{"formula": "porous carbon-doped oxide (SiCOH) with a methyl-to-silicon ratio of 2:3 (Si₂₇C₁₈O₄₅H₅₄ supercell)", "case": "reaction Si-O + NH3 → Si-NH2 + H-O of one molecule with one Si-O bond, at one 1.62 Å bond picked as typical, with the attacked Si bonded to 3 O and 1 C, and the leaving O to 2 Si at an angle of 141° to the bond, with the molecule beside it, before it reacts", "xc": "r2SCAN+rVV10", "remark": "the glass is a bond-switching model", "net atomic charge on the attacked Si (Bader) [e]": 3.15, "leaving O Bader charge [e]": -1.64, "net Bader charge on the reacting molecule's N [e]": -1.18, "net Bader charge on the transferring H [e]": 0.40}
{"formula": "hydrogenated amorphous silicon carbonitride (SiCN:H) with 39% H (modelled as Si36N22C28H54)", "case": "reaction Si-C + HF → Si-F + H-C of one molecule with one Si-C bond, at one 1.91 Å bond picked as typical, with the attacked Si bonded to 1 N and 3 C, and the leaving C to 4 Si at angles of 99°, 102° and 108° to the bond, with the molecule beside it, before it reacts", "xc": "r2SCAN+rVV10", "remark": "the glass is a bond-switching model", "net atomic charge on the attacked Si (Bader) [e]": 2.84, "leaving C Bader charge [e]": -2.73, "net Bader charge on the reacting molecule's F [e]": -0.80, "net Bader charge on the transferring H [e]": 0.71}